Computed values

crystal; symmetry; functional; electron-phonon resistivity at 300 K [μΩ-cm]
tetragonal intermetallic Ta2IrCu; I4/mmm; DFT-PBEsol; 23.0